## clean TiN(100) surface, surface Ti atom (bonded to 5 N, and to O of the adsorbate; 0.1 Å below the adsorbate-free surface's top heavy atom; one of 3 alike) beside intact adsorbed Si(nPr)(OMe)3, coverage 0.56 × 10¹⁴ cm⁻²
r²SCAN+rVV10 results
Ti-N bond length (min): 2.04 angstrom
largest bonded Ti–N distance: 2.23 angstrom
surface–adsorbate Ti–O bond length: 2.08 angstrom

## bare InP(110), Ti atom (in C6H18N3Ti; bonded to 3 N, and to P of the surface) of the adsorbed product of the step Ti(NMe2)4 → Ti(NMe2)3* + NMe2*, coverage 0.68 per nm²
r²SCAN+rVV10 results
remark: the product may have lower forms
Ti-N bond length (min): 1.86 angstrom
largest bonded Ti–N distance: 2.09 angstrom
titanium–phosphorus bond distance to the surface: 2.49 angstrom
vertical offset Δz from the highest non-H atom of the pre-adsorption surface: 1.7 angstrom